First-principles data

crystal	case	functional	remark	result
monoclinic hafnium dioxide	Al–N complex (Al_Hf–N_O), charge +3, spin 1/2, on the O site with 3 Hf at a mean 2.08 Å, about C1 symmetry, nucleus: O with 1 N at 1.30 Å and 2 Hf at 2.16 to 2.38 Å, 1.3 Å from the atom with the most spin	HSE	-	net p spin on the atom (in its PAW sphere) 0.185 electrons
Si(100)-(2×1), with one H on each dimer atom	reaction Si-H* + SiCl4 → Si-Cl* + SiHCl3, 1.18 nm² cell	optB88-vdW//r2SCAN+rVV10	not checked against measurements	reaction energy (from the separated reactants to the adsorbed products) -0.53 eV; reaction energy (from the separated reactants to the separated products) -0.15 eV; desorption energy of the gaseous product 0.39 eV